hexagonal barium palladium oxide (BaPdO<sub>3</sub>) [P6<sub>3</sub>mc]; r2SCAN; electron band mass 1.47 m₀
tetragonal copper mercury lead sulfide (Cu<sub>2</sub>HgPbS<sub>4</sub>) [I-42m], (001) in-plane biaxial strain of +1%; PET-OMat-S (machine-learned potential); lowest optical-branch frequency at the BZ center (negative for an imaginary mode) 49.57 cm-1